Computed values

According to r2SCAN+rVV10, Co5Al2Te3 (space group P21/m) has a calculated VBM–CBM gap of 0.0 eV.
At the r²SCAN level, the Pt₂ScZn(111) surface (space group #225) shows a work function Φ of 4.6 eV.
At the r²SCAN level, Ir₂Mn₄Si (space group #47) shows an enthalpy of formation of -0.4 eV atom⁻¹.
According to r2SCAN+rVV10, CuGaGeP₃ (space group #2) has a net magnetization of 0.0 μB/atom.
According to r2SCAN+rVV10, PdS₆TaY₂ (space group #11) has a ρ_calc of 5.52 g/cc, a decomposition energy ΔEd (compound minus competing phases) of 90 meV atom⁻¹, an energy of cohesion of 5.58 eV atom⁻¹ and a total density of states (TDOS) at EF of 0.24 per eV per atom.
According to r²SCAN, Be₃Ni (space group #221) has a compression modulus of 159 GPa.
At the r²SCAN level, CuOSc (space group #2) shows a ρ_calc of 5.28 g/cc, a decomposition energy ΔEd (compound minus competing phases) of 97 meV atom⁻¹, an energy of cohesion of 5.73 eV atom⁻¹ and a total density of states (TDOS) at EF of 0.24 per eV per atom.
At the revTPSS level, Pt₃Sc₂Si₂ (space group #55) shows an enthalpy of formation of -1.2 eV atom⁻¹.
According to r2SCAN+rVV10, NO₅Ta (space group #2) has a ρ_calc of 5.75 g/cc, a decomposition energy ΔEd (compound minus competing phases) of 22 meV atom⁻¹ and an energy of cohesion of 5.56 eV atom⁻¹.
At the r2SCAN+rVV10 level, VCr2CoAs3 (space group C2/m) shows an atomic volume of 15 Å³/atom.
According to r²SCAN, the (110) surface of Ti2TcO6 (space group C2/m) has a surface energy per unit area of 0.8 J m-2.
According to r²SCAN, ScGaHfO5 (space group P-1) has a calculated smallest direct band-gap energy Eg,dir of 4.62 eV.
According to HSE06, AlCdGaP₄Sn (space group #82) has a calculated VBM–CBM gap of 1.8 eV.
At the r²SCAN level, the N₈Nb₅V₂(021) surface (space group #63) shows a surface energy per unit area of 2.1 J m-2.
According to r2SCAN+D4, Br₂C₂Cd (space group #164) has a compression modulus of 41 GPa.
At the r2SCAN+U+rVV10 level, CuF₂O₃W (space group #11) shows a modulus of rigidity (G) of 49 GPa and a Young's modulus (Y) of 124 GPa.